Computed values

With r²SCAN+rVV10, we obtain for polar orthorhombic (Pca21) Hf0.5Zr0.5O2 with Sc on 6.25% of the cation sites and compensating vacancies on 1.56% of the O sites ((111) film at +1% biaxial strain, one quasi-random Hf15Zr15Sc2O63 cell) (remark: not checked against measurements) a lattice constant a of 5.260 Å, a cell length b of 5.056 Å and a c of 5.097 Å.